DFT results

- SiO2(101) (α-cristobalite, 4.9 single silanols/nm²), reaction Sn-O-H* + GaMe3 → Sn-O-GaMe2* + CH4 (next cycle's ligand exchange; following O-H* + SnCl4 → O-SnCl3* + HCl and then O-SnCl3* + H2O → O-SnCl2(OH)* + HCl and then O-SnCl2(OH)* + H2O → O-SnCl(OH)2* + HCl and then O-SnCl(OH)2* + H2O → O-Sn(OH)3* + HCl; the grafted Sn is bonded to one O and one OH of the surface), periodic cell with a 1.63 nm² cross section: rev-vdW-DF2//r²SCAN+rVV10 (remark: not checked against measurements; the starting surface has a lower form) energy change on reactant adsorption (adsorbed minus separated) -0.81 eV, reaction energy with reactants and products at infinite separation -1.58 eV, ΔE (separated reactants → adsorbed products, before desorption) -1.76 eV, ΔE for desorption of the volatile product 0.18 eV
- otherwise H-terminated Ge(001)-(2×1), reaction SiH3CH3(g) → SiH3* + CH3* (dissociative adsorption; SiH3 goes to the Sn atom and CH3 to the Ge atom) at neighbouring atoms of two dimers in one row (bare Ge and bare Sn), 2.56 nm² slab cell: HSE06-D3(BJ)//r²SCAN+rVV10 with a ωB97M-V cluster correction (remark: not checked against measurements) energy of adsorption before reaction, with negative values for bound states -0.60 eV, reaction energy with the separated reactants as the zero of energy, to the product -1.63 eV